{"compound": "zinc-blende SiC", "system": "Rh on the Si site, 3C polytype, charge -1, spin 1, about Cs symmetry, nucleus: C with 3 Si at 1.84 to 1.87 Å and 1 Rh at 2.02 Å, 2.02 Å from the atom with the most spin, mean of 2 alike", "method": "PBEsol on HSE06 geometries", "remark": "the ground state is unsure", "isotropic HFCC for ¹³C [MHz]": 0.15, "dipolar ¹³C hyperfine coupling constant T (A∥ = a_iso + 2T) [MHz]": 3.36, "integrated spin magnetization in the atom's Voronoi volume [electrons]": 0.085}